Simulation summary

| compound | symmetry | system | functional | remark | net atomic charge of Sr from Bader analysis, defect charge state +2 [e] |
|---|---|---|---|---|---|
| HfZrO4 | P-1 | Sr on Hf's site, an ordered alloy | DFT-r2SCAN | this charge state isn't settled | 1.63 |